* trigonal CoCu (P3̄m1): LAK (remark: doubtful: it includes the strain energy of another functional's geometry) E_form 0.07 eV atom⁻¹
* cubic MgIn₃ (Pm3̄m): SCAN (remark: doubtful: it includes the strain energy of another functional's geometry) E_form -0.11 eV atom⁻¹
* trigonal GeSi₃O₈ (P3m1): r²SCAN+rVV10 E_form -2.65 eV atom⁻¹
* WMoC (P3m1): PET-OMat-S (machine-learned potential) E_form -0.07 eV atom⁻¹
* cubic ScGe₂TaO₆ (Fm3̄m): GGA-PBE E_form -2.00 eV atom⁻¹
* Mn3Fe3Sn2 (P-6m2): GGA-PBEsol E_form 0.06 eV atom⁻¹
* Mg2GeSiO6 (R3): PBE+D3(BJ) (remark: doubtful: it includes the strain energy of another functional's geometry) E_form -2.40 eV atom⁻¹
* rhombohedral Au₄InBi (R3): PET-OMAD-S (machine-learned potential) E_form -0.05 eV atom⁻¹